First-principles data

[PBEsol ΔSCF on r2SCAN geometries] cubic CaF2, complex of an oxygen substitutional on fluorine and an yttrium substitutional on calcium, charge 0, atom: Y with 1 O at 2.09 Å and 7 F at 2.31 to 2.46 Å, part of the defect (remark: such values missed their lab check, which had only other elements): Y 3d core-level binding energy shift relative to substitutional Y on the Ca site in charge state +1 = -1.60 eV